| formula | space group | system | functional | remark | surface energy σ [J m-2] |
|---|---|---|---|---|---|
| SmVO3 | Pnma | (001) surface, 5.4 Å film | CHGNet 0.3.0 (machine-learned potential) | - | 0.86 |
| tetragonal ZnNb₄Ti₄(100) slab | I4/mmm | 18.7 Å thin film | r²SCAN+rVV10 | - | 2.42 |
| rhombohedral Au₃Pt₂(101̄1) slab | R3̄m | 7.3 Å thin film | DFT (PBEsol) | - | 1.56 |
| orthorhombic Sn₂IrEu(001) slab | Cmcm | 11.2 Å thin film | DFT (r2SCAN) | - | 0.96 |
| tetragonal Ni₂YSiP(100) slab | I4mm | 7.7 Å thin film | MACE-MPA-0 (machine-learned potential) | - | 1.61 |
| trigonal Ga₂Ni₃Mn(101̄0) slab | P3̄m1 | 14.0 Å thin film | PET-OMat-S (machine-learned potential) | - | 1.66 |
| monoclinic Mo₃Hf₂Si₄(100) slab | P2₁/c | 12.5 Å thin film | HISS | doubtful: it includes the strain energy of another functional's geometry | 2.10 |
| CuSn2 | Fm-3m | (111) surface, 11.1 Å film | DFT (LDA) | doubtful: it includes the strain energy of another functional's geometry | 0.66 |